compound; system; functional; remark; result
bare Al(111); "Cl atom (bonded to Hf, and to Al of the surface; one of 2 alike) of intact adsorbed HfCl4, coverage 0.91 per nm²"; r2SCAN on r2SCAN+rVV10 geometries; -; "Bader charge on Cl in the ground state -0.79 e; Bader atomic charge q(Cl) in the core-hole final state, hole charge counted -0.12 e; Bader electrons gained by the adsorbate upon core-hole creation (overestimates the charge transfer) 0.55"
otherwise H-covered Ge(110); cell's unreacted Ge-H bonds (9, held in place) around the step GeH4(g) → GeH3* + H* (at two bonded surface atoms (bare Ge and bare Ge)), 1.4 nm² cell; PBEsol Born charges; "not checked against measurements; rough, from few k-points"; total IR absorption intensity of these bonds' stretches in the step's initial state (E-field along the surface normal) 135 km/mol